First-principles data

α-cristobalite SiO2(101) with 4.9 single silanols per nm², band of the bend of OH bonded to Si (2 modes per cell) at the reacting site after the step O-H* + Si(nPr)Cl3 → O-Si(nPr)Cl2* + HCl, 1.6 nm² cell by DFT (PBEsol) (remark: not checked against measurements; the product may have lower forms; less sure, as it couples to atoms that were held; rough, from few k-points) → infrared band strength per cell, summed over the two in-plane axes 230 km/mol